Simulation summary

Task: estimate the DFT-PBEsol result for a substitutional Ru atom in Ag (space group Fm3̄m) (remark: it's magnetic in only some functionals).
Answer: local magnetic moment of the Ru defect atom, positive when parallel to the cell's total moment 0.00 Bohr magnetons

Task: estimate the DFT-PBEsol result for a Ru-on-Al antisite defect in Ru₂Al₃ (space group I4/mmm) (Al 4e site) (remark: it's magnetic in only some functionals).
Answer: local magnetic moment of the Ru defect atom, positive when parallel to the cell's total moment 0.00 Bohr magnetons